With HSE06 hybrid DFT, we obtain for F on N's site next to F on N's site in wurtzite GaN in P63mc a net spin moment (charge +4) of 0 μB, a net spin moment (charge +2) of 0 μB and a net spin moment (charge 0) of 0 μB.
With HSE06 hybrid DFT, we obtain for a P dopant on a Ge site complexed with a P dopant on a Ge site in zincblende SiGe in F-43m, cubic (ordered mixed crystal) (remark: P_Ge–P_Ge can rearrange into a lower defect) a net spin moment (charge +2) of 0 μB and a net spin moment (charge +1) of 1 μB.
With HSE06 hybrid DFT, we obtain for a missing O atom complexed with a N dopant on an O site in m-hafnia (remark: the host may rearrange around N_O–v_O(+5)) a net spin moment (charge +5) of 0 μB.
With HSE06 hybrid DFT, we obtain for Al vacancy in α-Al2O3 in R-3c (remark: the host may rearrange around v_Al(+1); v_Al can rearrange into a lower defect) a net spin moment (charge +1) of 2 μB.
Calculations on a Mg dopant on a Zr site complexed with a F dopant on an O site in monoclinic zirconium dioxide with HSE06 hybrid DFT (remark: the host may rearrange around F_O–Mg_Zr(+1)) yield a net spin moment (charge +1) of 0 μB.
Calculations on an O dopant on a C site complexed with a B dopant on a Si site in 4H-silicon carbide with HSE06 hybrid DFT yield a net spin moment (charge +1) of 0 μB and a net spin moment (charge 0) of 1 μB.
With HSE06 hybrid DFT, we obtain for a N self-interstitial complexed with a Ge dopant on an Al site in aluminum nitride (remark: the host may rearrange around Ge_Al–N_i(-4); Ge_Al–N_i(-4) may not be converged) a net spin moment (charge -4) of 0 μB.
Calculations on a Sn dopant on a Si site complexed with a Mg dopant on a Si site in alpha-quartz silicon dioxide in P3_221, trigonal with HSE06 hybrid DFT (remark: the host may rearrange around Mg_Si–Sn_Si(+2)) yield a net spin moment (charge +2) of 2 μB.